Formula, Case, Functional, Remark, Log10 of the binding constant at 25 °C
reaction [Ga(HO2)2(H2O)4]⁺ + HO2⁻ ⇌ [Ga(HO2)3(H2O)2] + 2 H2O in aqueous solution, "ligand, in any protonation state: peroxide", ωB97M-V/C-PCM//B3LYP-D4 with no outer waters, the same calculation in ωB97M-V/SMD missed its lab check, 22.9
[Au(H2O)2]⁺(aq) + C6H4N3⁻(aq) ⇌ [Au(C6H4N3)(H2O)](aq) + H2O, "ligand, in any protonation state: benzotriazole", LC-ωPBE-D3(BJ)/SMD//B3LYP-D4 with no outer waters, the same calculation in ωB97M-V/SMD missed its lab check; the method's mean absolute error on like measurements is 8.8 log units, 19.7
reaction [MoF4(H2O)2]⁻ + F⁻ ⇌ [MoF5(H2O)]²⁻ + H2O in aqueous solution, -, r2SCAN-D4/SMD//B3LYP-D4 with no outer waters, the same calculation in ωB97M-V/SMD missed its lab check; the method's mean absolute error on like measurements is 8.8 log units, 11.6
[Au(H2O)4]³⁺(aq) + C2O4²⁻(aq) ⇌ [Au(C2O4)(H2O)2]⁺(aq) + 2 H2O, "ligand, in any protonation state: oxalate", DLPNO-CCSD(T)/CBS//B3LYP-D4 plus ωB97M-V/SMD solvation with no outer waters, the same calculation in ωB97M-V/SMD missed its lab check; the method's mean absolute error on like measurements is 9.5 log units, 47.5
the aqueous equilibrium [In(NH2OH)(H2O)5]³⁺ + NH2OH ⇌ [In(NH2OH)2(H2O)4]³⁺ + H2O, "ligand, in any protonation state: hydroxylamine", ωB97M-V/C-PCM//B3LYP-D4 with no outer waters, the same calculation in ωB97M-V/SMD missed its lab check, 5.3
formation of the neutral aqueous complex [TiCl4(H2O)2] from [TiCl3(H2O)3]⁺ and Cl⁻ with release of H2O, -, ωB97M-V/C-PCM//B3LYP-D4 with no outer waters, the same calculation in ωB97M-V/SMD missed its lab check, 10.4
reaction [Cu(C2H4NO2)(H2O)4]⁺ + C2H4NO2⁻ ⇌ [Cu(C2H4NO2)2(H2O)] + 3 H2O in aqueous solution, "ligand, in any protonation state: glycinate", PBE0-D3(BJ)/SMD//B3LYP-D4 with 12 explicit outer waters, the same calculation in ωB97M-V/SMD missed its lab check; the method's mean absolute error on like measurements is 2.2 log units, 8.8
aqueous conversion of [Cu(H2O)4]⁺ and C3H4N2 into [Cu(C3H4N2)(H2O)3]⁺ and H2O, "ligand, in any protonation state: pyrazole", PBE0-D3(BJ)/SMD//B3LYP-D4 with 12 explicit outer waters, the same calculation in ωB97M-V/SMD missed its lab check; the method's mean absolute error on like measurements is 2.2 log units, 7.9